DFT results

DFT-PBEsol gives Ba₂IrNiZn₆ (space group No. 166) a formation energy per atom of -0.25 eV atom⁻¹.
SevenNet-0 (machine-learned potential) gives VMoPt14 (space group Imm2) a formation energy per atom of -0.19 eV atom⁻¹.
optB88-vdW gives CrFe₃Te₄ (space group No. 215) (remark: doubtful: it includes the strain energy of another functional's geometry) a formation energy per atom of 0.15 eV atom⁻¹.
TPSS gives Ti4AgAl5 (space group P4/mmm) (remark: doubtful: it includes the strain energy of another functional's geometry) a formation energy per atom of -0.36 eV atom⁻¹.
MACE-MPA-0 (machine-learned potential) predicts that SiAs₂O₇ (space group No. 176) has a formation energy per atom of -1.70 eV atom⁻¹.
revTPSS gives Sc₄AsS₄ (space group No. 87) (remark: doubtful: it includes the strain energy of another functional's geometry) a formation energy per atom of -1.85 eV atom⁻¹.
vdW-DF-cx predicts that Nb₂CoNi₂Si₄ (space group No. 156) has a formation energy per atom of -0.23 eV atom⁻¹.
RPA@r²SCAN predicts that Ti₂Ni₃Rh₃ (space group No. 166) has a formation energy per atom of -0.53 eV atom⁻¹.